Calculated properties

chromium(II) bromide (space group #12) by r²SCAN+U+rVV10 -> C11 32.0 GPa, C12 12.3 GPa, C13 8.7 GPa, C22 85.1 GPa, C23 10.0 GPa, C33 24.2 GPa
Y2MgGa (space group P4/mmm) by r2SCAN -> C11 84.2 GPa, C12 43.9 GPa, C13 44.6 GPa, C33 67.8 GPa, C44 55.1 GPa, C66 48.6 GPa
BaV3O8 (space group #11) by r²SCAN+U -> C11 145 GPa, C12 65.1 GPa, C13 26.5 GPa, C22 178 GPa, C23 46.2 GPa, C33 97.4 GPa
Zr4IrPd3 (space group #6) by r2SCAN -> C11 205 GPa, C12 148 GPa, C13 138 GPa, C22 225 GPa, C23 128 GPa, C33 154 GPa
Ti4NbMn (space group #12) by r2SCAN -> C44 45.0 GPa, C55 51.0 GPa, C66 66.0 GPa, C15 3.8 GPa, C25 -6.4 GPa, C35 0.1 GPa
Ca10(AsO4)6S (space group #147) by r2SCAN -> C11 129 GPa, C12 54.3 GPa, C13 57.9 GPa, C33 156 GPa, C44 39.8 GPa, C14 -0.9 GPa
Tl2VCl3F (space group Immm) by r²SCAN+U+rVV10 (remark: elastically unstable) -> C11 88.4 GPa, C12 26.9 GPa, C13 19.4 GPa, C22 80.2 GPa, C23 10.7 GPa, C33 62.6 GPa
Nb3AlB8 (space group P6/mmm) by r2SCAN -> C11 582 GPa, C12 53.2 GPa, C13 163 GPa, C33 382 GPa, C44 124 GPa